Computed values

rhodium [R-3m]; PBEsol; ab-plane ρ × λ 4.023 10⁻¹⁶ Ω m²; (ρλ)_c 4.248 10⁻¹⁶ Ω m²
Nb2SrCa3O9 [P-3m1]; r2SCAN+D3(BJ); theoretical band gap 3.5 eV
AlLiCs2Cl6 [Fm-3m], under 1 GPa pressure; r2SCAN; lowest optical phonon frequency at Γ (imaginary shown as negative) 65.17 cm-1; average ε∞ 2.930; directionally averaged long-wavelength refractive index 1.712; birefringence n∥ − n⊥ relative to the optic axis 0.000
GeBi2Se4 [R-3m], under 1 GPa pressure; GFN1-xTB (tight binding) (remark: without LO-TO splitting); top zone-centre optical mode 213 cm-1